gas-phase dissociative ionization e⁻ + CoCp(CO) → CoCp⁺ + CO + 2 e⁻; B2GP-PLYP-D3(BJ)//ωB97X-D3(BJ) (remark: not checked against measurements); thermochemical threshold energy at 0 K: 9.15 eV
gas-phase dissociative ionization e⁻ + SnH2(vinyl) → SnH(vinyl) + H⁺ + 2 e⁻; ωB97M-V//ωB97X-D3(BJ) (remark: not checked against measurements); thermochemical threshold energy at 0 K: 15.38 eV
gas-phase dissociative electron attachment e⁻ + AlCl2(OMe) → AlCl(OMe)⁻ + Cl; CCSD(T)//ωB97X-D3(BJ) (remark: not checked against measurements); thermochemical threshold energy at 0 K: 3.07 eV
the gas-phase ion-pair formation e⁻ + Si2F6 → SiF3⁺ + SiF3⁻ + e⁻, parent molecule: hexafluorodisilane; B2GP-PLYP-D3(BJ)//ωB97X-D3(BJ) (remark: not checked against measurements); thermochemical threshold energy at 0 K: 10.42 eV
gas-phase ion-pair formation e⁻ + GeHEt → GeH⁻ + C2H5⁺ + e⁻; B2GP-PLYP-D3(BJ)//ωB97X-D3(BJ) (remark: not checked against measurements); thermochemical threshold energy at 0 K: 9.52 eV
gas-phase dissociative ionization e⁻ + 2-C5F8 → CF3CCCF2CF2⁺ + F + 2 e⁻, parent molecule: octafluoro-2-pentyne; PBE0-D3(BJ)//ωB97X-D3(BJ); thermochemical threshold energy at 0 K: 14.07 eV
gas-phase dissociative ionization e⁻ + ZnEt(OtBu) → Zn(OtBu) + C2H5⁺ + 2 e⁻; PBE0-D3(BJ)//ωB97X-D3(BJ) (remark: not checked against measurements); thermochemical threshold energy at 0 K: 11.00 eV
the gas-phase dissociative electron attachment e⁻ + CHCl → CCl + H⁻; CCSD(T)//ωB97X-D3(BJ) (remark: not checked against measurements; a ground state's spin is unsure; spin-contaminated); thermochemical threshold energy at 0 K: 2.57 eV
H⁺ fragment ion production via e⁻ + SnH₂(CF₃) → SnH(CF₃) + H⁺ + 2e⁻ in the gas phase; B2GP-PLYP-D3(BJ)//ωB97X-D3(BJ) (remark: not checked against measurements); thermochemical threshold energy at 0 K: 15.35 eV
gas-phase ion-pair formation e⁻ + Ta(NEt2) → Ta⁻ + NEt2⁺ (rearranged) + e⁻; B2GP-PLYP-D3(BJ)//ωB97X-D3(BJ) (remark: not checked against measurements; spin-contaminated; an atom's spin-orbit lowering may be too small); thermochemical threshold energy at 0 K: 8.86 eV
gas-phase dissociative ionization e⁻ + Sn(allyl)Cl3 → Sn(allyl)Cl2⁺ (rearranged) + Cl + 2 e⁻; PBE0-D3(BJ)//ωB97X-D3(BJ) (remark: not checked against measurements); thermochemical threshold energy at 0 K: 10.72 eV
gas-phase dissociative ionization e⁻ + SiMe3(OH) → SiMe3⁺ + OH + 2 e⁻; PBE0-D3(BJ)//ωB97X-D3(BJ) (remark: not checked against measurements); thermochemical threshold energy at 0 K: 11.58 eV
gas-phase ion-pair formation e⁻ + MoCp(NO) → MoCp⁺ + NO⁻ + e⁻; ωB97M-V//ωB97X-D3(BJ) (remark: not checked against measurements; a ground state's spin is unsure; spin-contaminated); thermochemical threshold energy at 0 K: 8.76 eV
dipolar dissociation (DD) channel e⁻ + RuFCl₂ → F⁻ + [RuCl₂]⁺ + e⁻ (gas phase); PBE0-D3(BJ)//ωB97X-D3(BJ) (remark: not checked against measurements); thermochemical threshold energy at 0 K: 9.70 eV
the gas-phase dissociative ionization e⁻ + OF2 → OF + F⁺ + 2 e⁻; r2SCAN-D4//ωB97X-D3(BJ) (remark: not checked against measurements); thermochemical threshold energy at 0 K: 19.22 eV
gas-phase dissociative electron attachment e⁻ + SiEtCl3 → SiEtCl2⁻ + Cl; ωB97M-V//ωB97X-D3(BJ) (remark: not checked against measurements); thermochemical threshold energy at 0 K: 2.59 eV
reaction RuF(CO)₂(g) + e⁻ → RuF(CO)⁻(g) + CO(g); ωB97M-V//ωB97X-D3(BJ) (remark: not checked against measurements); thermochemical threshold energy at 0 K: -0.12 eV
the gas-phase ion-pair formation e⁻ + PMe2Ph → PMe2⁺ + Ph⁻ + e⁻; B2GP-PLYP-D3(BJ)//ωB97X-D3(BJ) (remark: not checked against measurements); thermochemical threshold energy at 0 K: 10.45 eV
electron-attachment-induced cleavage of vapor-phase MnOBr into neutral MnBr and the atomic oxygen anion; PBE0-D3(BJ)//ωB97X-D3(BJ) (remark: not checked against measurements); thermochemical threshold energy at 0 K: 2.56 eV
F⁺ fragment ion production via e⁻ + IrF₄ → IrF₃ + F⁺ + 2e⁻ in the gas phase; CCSD(T)//ωB97X-D3(BJ) (remark: not checked against measurements); thermochemical threshold energy at 0 K: 21.13 eV
gas-phase dissociative electron attachment e⁻ + PH2Et → PHEt⁻ + H; B2GP-PLYP-D3(BJ)//ωB97X-D3(BJ) (remark: not checked against measurements); thermochemical threshold energy at 0 K: 2.47 eV
dipolar dissociation (DD) channel e⁻ + SnF₄(C₂H₄) → F⁻ + [SnF₃(C₂H₄)]⁺ + e⁻ (gas phase); B2GP-PLYP-D3(BJ)//ωB97X-D3(BJ) (remark: not checked against measurements); thermochemical threshold energy at 0 K: 9.27 eV
reaction CClI(g) + e⁻ → CCl⁺(g) + I(g) + 2e⁻; PBE0-D3(BJ)//ωB97X-D3(BJ); thermochemical threshold energy at 0 K: 11.08 eV
electron-attachment-induced cleavage of vapor-phase VF₄ into neutral VF₃ and the atomic fluorine anion; PBE0-D3(BJ)//ωB97X-D3(BJ) (remark: not checked against measurements; a structure keeps a stray imaginary mode); thermochemical threshold energy at 0 K: 1.33 eV
gas-phase dissociative electron attachment e⁻ + NEtMe → MeN=CH2 + CH3⁻, parent molecule: ethylmethylaminyl radical; B2GP-PLYP-D3(BJ)//ωB97X-D3(BJ) (remark: not checked against measurements); thermochemical threshold energy at 0 K: 1.00 eV
gas-phase dissociative electron attachment e⁻ + SiCl3(NEtMe) → SiCl3⁻ + NEtMe; B2GP-PLYP-D3(BJ)//ωB97X-D3(BJ) (remark: not checked against measurements); thermochemical threshold energy at 0 K: 1.30 eV
the gas-phase dissociative ionization e⁻ + NbF2Cl → NbFCl⁺ + F + 2 e⁻; PBE0-D3(BJ)//ωB97X-D3(BJ) (remark: not checked against measurements); thermochemical threshold energy at 0 K: 13.86 eV
gas-phase ion-pair formation e⁻ + SnHEt2 → SnHEt⁻ + C2H5⁺ + e⁻; ωB97M-V//ωB97X-D3(BJ) (remark: not checked against measurements); thermochemical threshold energy at 0 K: 8.58 eV
electron-attachment-induced fragmentation of vapor-phase IrO₂F₂ into IrOF₂⁻ and neutral O; ωB97M-V//ωB97X-D3(BJ) (remark: not checked against measurements); thermochemical threshold energy at 0 K: -0.08 eV
gas-phase dissociative ionization e⁻ + AlMe2(nPr) → AlMe(nPr)⁺ + CH3 + 2 e⁻; ωB97M-V//ωB97X-D3(BJ) (remark: not checked against measurements); thermochemical threshold energy at 0 K: 9.37 eV
electron-attachment-induced cleavage of vapor-phase Ti(SiH₃)Cl₃ into neutral Ti(SiH₃)Cl₂ and the atomic chlorine anion; PBE0-D3(BJ)//ωB97X-D3(BJ) (remark: not checked against measurements); thermochemical threshold energy at 0 K: 0.71 eV
electron-attachment-induced fragmentation of vapor-phase LaI₂(OH) into LaI(OH)⁻ and neutral I; PBE0-D3(BJ)//ωB97X-D3(BJ) (remark: not checked against measurements); thermochemical threshold energy at 0 K: 3.01 eV